Calculated properties

When Ti5Ge3 (P63/mcm) is calculated with r2SCAN, the electron–phonon coupling constant times mean square phonon energy (r2SCAN, including any spin–orbit correction) is 164 meV² and the ω_log is 21.6 meV.
When EuGe2-type calcium disilicide (P-3m1) is calculated with r2SCAN, the electron–phonon coupling constant times mean square phonon energy (r2SCAN, including any spin–orbit correction) is 181 meV², the r2SCAN logarithmically averaged phonon energy ħω_log, with the spin-orbit coupling correction if any is 21.8 meV and the thermodynamic critical magnetic field at 0 K is 0 mT.
We ran r2SCAN on Rh4Sc3Li (R-3m) and found that its electron–phonon coupling constant times mean square phonon energy (r2SCAN, including any spin–orbit correction) is 65 meV², its r2SCAN logarithmically averaged phonon energy ħω_log, with the spin-orbit coupling correction if any is 17.4 meV and its defect-free depairing current density j_dp is 0.00 MA/cm².
We ran Eliashberg theory (on r²SCAN's linear response, with PBEsol's spin-orbit correction) on Au3Ba2Si (Fmmm) and found that its electron–phonon coupling constant times mean square phonon energy (r2SCAN, including any spin–orbit correction) is 114 meV² and its r2SCAN logarithmically averaged phonon energy ħω_log, with the spin-orbit coupling correction if any is 9.7 meV.
We ran Eliashberg theory (on r²SCAN's linear response, with PBEsol's spin-orbit correction) on Ta2GeC (P63/mmc) and found that its electron–phonon coupling constant times mean square phonon energy (r2SCAN, including any spin–orbit correction) is 489 meV² and its r2SCAN logarithmically averaged phonon energy ħω_log, with the spin-orbit coupling correction if any is 22.0 meV.
We ran Eliashberg theory (on r²SCAN's linear response, with PBEsol's spin-orbit correction) on Pt3Te8 (R-3) and found that its electron–phonon coupling constant times mean square phonon energy (r2SCAN, including any spin–orbit correction) is 56 meV² and its r2SCAN logarithmically averaged phonon energy ħω_log, with the spin-orbit coupling correction if any is 8.9 meV.
We ran Eliashberg theory (on r²SCAN's linear response, with PBEsol's spin-orbit correction) on HfLu4N4 (I4/m) and found that its electron–phonon coupling constant times mean square phonon energy (r2SCAN, including any spin–orbit correction) is 545 meV² and its ω_log is 27.3 meV.
We ran Eliashberg theory (on r²SCAN's linear response, with PBEsol's spin-orbit correction) on PtTe (R-3m) and found that its electron–phonon coupling constant times mean square phonon energy (r2SCAN, including any spin–orbit correction) is 65 meV² and its ω_log is 9.5 meV.